{"compound": "K2NaGaBr4", "space_group": "P2/m, No. 10", "method": "HSE06", "calculated least direct gap [eV]": 4.20, "calculated band gap with spin-orbit coupling [eV]": 4.05}
{"compound": "SrSnS3", "space_group": "Cmcm, No. 63", "method": "HSE06", "calculated least direct gap [eV]": 1.08, "calculated band gap with spin-orbit coupling [eV]": 1.08, "calculated least direct gap with spin-orbit coupling [eV]": 1.08}
{"compound": "Ra3PuSe7", "space_group": "Imm2", "method": "HSE06", "calculated least direct gap [eV]": 1.40}
{"compound": "NaVF3", "space_group": "Pnma", "method": "r²SCAN+U", "calculated least direct gap [eV]": 2.65}